Computed values

formula  system  method  remark  result
MgZnO2 (Pmc21) with Si on 6.25% of the Zn sites (1.3×10²¹ cm⁻³)  ordered alloy, periodic array of neutral dopants, at the undoped r2SCAN lattice  r2SCAN  the same calculation in HSE06 missed its lab check  SOC-induced change in the optical effective mass (undoped host, rigid-band approximation, same electron concentration) 0.0 %
R3m γ-InSe with 3.12% P_Se (P concentration 5.3×10²⁰ cm⁻³)  bulk layered crystal, periodic array of neutral dopants, site beside 3 In (in its layer's lower half, along z), at the undoped r2SCAN+rVV10 lattice, site symmetry 3m  r2SCAN on r2SCAN+rVV10 geometries  the same calculation in HSE06 missed its lab check; another form is close in energy, and other methods may prefer it  spin-orbit correction to the optical mass of the rigid-band host at equal hole concentration 1 %
S-doped InSb (F-43m, 4.5×10²⁰ cm⁻³, 3.12% of Sb sites substituted)  neutral dopants in a periodic supercell, undoped r2SCAN+rVV10 lattice parameters  r2SCAN  the same calculation in HSE06 missed its lab check  SOC-induced change in the optical effective mass (undoped host, rigid-band approximation, same electron concentration) -1 %
Zn-doped GaSb (F-43m, 5.5×10²⁰ cm⁻³, 3.12% of Ga sites substituted)  neutral dopants in a periodic supercell, undoped r2SCAN+rVV10 lattice parameters  r2SCAN  the same calculation in HSE06 missed its lab check  spin-orbit correction to the optical mass of the rigid-band host at equal hole concentration 27 %
hexagonal ZnO (P63mc) in which I substitutes for 1.39% of the O (dopant concentration 5.9×10²⁰ cm⁻³)  neutral dopants arranged periodically, cell fixed to the undoped r2SCAN cell  r2SCAN  the same calculation in HSE06 missed its lab check  SOC-induced change in the optical effective mass (undoped host, rigid-band approximation, same electron concentration) 0.0 %
GaAlAs2 (P-4m2) doped with beryllium to 6.8×10²⁰ cm⁻³ (6.25% of the gallium sites)  long-range-ordered alloy, regularly spaced neutral dopants, constrained to the pristine r2SCAN cell  r2SCAN  the same calculation in HSE06 missed its lab check  spin-orbit correction to the optical mass of the rigid-band host at equal hole concentration 23 %
InAlP2 (space group P-4m2) with 12.5% of the In atoms replaced by Mg (1.4×10²¹ cm⁻³)  long-range-ordered alloy, regularly spaced neutral dopants, constrained to the pristine r2SCAN cell  r2SCAN  the same calculation in HSE06 missed its lab check  spin-orbit correction to the optical mass of the rigid-band host at equal hole concentration 4 %
hexagonal ZnO (P63mc) in which H substitutes for 1.39% of the O (dopant concentration 5.9×10²⁰ cm⁻³)  neutral dopants arranged periodically, cell fixed to the undoped r2SCAN cell  r2SCAN  the same calculation in HSE06 missed its lab check  SOC-induced change in the optical effective mass (undoped host, rigid-band approximation, same electron concentration) 0.0 %
AlP (space group F-43m) doped with Mg to 1.5×10²¹ cm⁻³ (6.25% substitution of Al)  neutral dopants arranged periodically, cell fixed to the undoped r2SCAN cell  r2SCAN  the same calculation in HSE06 missed its lab check  spin-orbit correction to the optical mass of the rigid-band host at equal hole concentration 3 %